Calculated properties

Compound; Symmetry; Theory; B0 [GPa]
L12 Ir3Zr; Pm-3m, No. 221; r²SCAN; 290